Computed values

r²SCAN+rVV10 run on Ni₂Ge (P6₃/mmc), Pd replacing Ni (11-fold site), on 1 of 24 sublattice sites finished: DOS within ~0.4 eV of EF = 0.557 states/eV per atom
HSE12s run on AlB2-type ScB2 (P6/mmm) finished: DOS within ~0.4 eV of EF = 0.221 states/eV per atom